DFT results

formula  symmetry  functional  result
TiTaNbW  F-43m  r²SCAN  unscreened plasma energy of free electrons 5.44 eV; lowest plasmon 14.44 eV; plasmonic quality −ε1/ε2 at 633 nm 0.00; sunlight absorbed by an opaque piece 35 %; daylight through a 10 nm film 28 %; mean interband ε2 from 800 to 2500 nm 38
Al$_6$Cd$_4$O$_{12}$S  I$\bar{4}$3m  r²SCAN  distance to the next valence band 0.00 eV
FrTmO2  P63/mmc  r²SCAN shifted to the HSE06 gap  refractive index at 589 nm (across c) 2.04; refractive index at 589 nm (along c) 1.97
C$_{10}$H$_{10}$Br$_2$Cu$_2$N$_2$  P$\bar{1}$  HSE06  calculated least direct gap 2.05 eV; calculated band gap with spin-orbit coupling 2.02 eV
BaCu$_2$F$_8$  C2  r²SCAN  mean electron mass 7.80 m_e
CaPdZn$_2$  Pnma  r²SCAN  permittivity at 633 nm (ε1) -9.1; permittivity at 633 nm (ε2) 14
C11H20PPd  P-1  r²SCAN+rVV10  mean Bader basin volume (Pd) 21.2 Å³; mean Bader basin volume (C) 10.2 Å³; mean Bader basin volume (P) 10.6 Å³; mean Bader basin volume (H) 6.6 Å³
Ga$_2$Hf$_5$Sb  I4/mcm  r²SCAN  quadrupole coupling size (Sb) 44.6 MHz; highest NQR line (Sb) 13.4 MHz
Al$_3$BaSr$_2$Zn$_6$  P4/mmm  r²SCAN  volume 23 Å³/atom
V2Cr2Mn  Cmcm  r²SCAN  electrons per atom (filled shells, V 3d) 3.9; band centre from the Fermi level (filled shells, V 3d) -1.66 eV; electrons per atom (filled shells, Cr 3d) 5.2; band centre from the Fermi level (filled shells, Cr 3d) -1.90 eV; electrons per atom (filled shells, Mn 3d) 5.8; band centre from the Fermi level (filled shells, Mn 3d) -2.47 eV
AlCu$_6$Hf  Pmm2  r²SCAN  electrons per atom (filled shells, Hf 5d) 3.4; band centre from the Fermi level (filled shells, Hf 5d) -3.07 eV; electrons per atom (filled shells, Cu 3d) 9.7; band centre from the Fermi level (filled shells, Cu 3d) -3.65 eV; electrons per atom (filled shells, Al 3p) 2.8; band centre from the Fermi level (filled shells, Al 3p) -4.08 eV
C$_{15}$H$_{12}$ClNO$_5$  P$\bar{1}$  HSE06  calculated least direct gap 3.35 eV; calculated band gap with spin-orbit coupling 3.35 eV